Calculated properties

Si: silicon with 3 Si added, in charge state +2, structure d22a92 by r²SCAN => energy from the start -0.22 eV